Zn₃Cu₂NiHf₃ in P-62m, No. 189 by r2SCAN → unscreened plasma energy of the conduction electrons 3.58 eV, lowest unscreened intraband plasma energy over electric-field directions 2.39 eV, lowest plasmon energy 15.21 eV, fraction of incident sunlight absorbed by an opaque specimen 43 %, T_vis of a 10 nm film 17 %, hyperbolic bandwidth 0.00 eV
AgCu₂PdSc₄ in R-3m, No. 166 by r2SCAN → unscreened plasma energy of the conduction electrons 5.04 eV, lowest unscreened intraband plasma energy over electric-field directions 4.97 eV, lowest plasmon energy 12.14 eV, −ε1/ε2 at 633 nm 0.60, fraction of incident sunlight absorbed by an opaque specimen 39 %, T_vis of a 10 nm film 56 %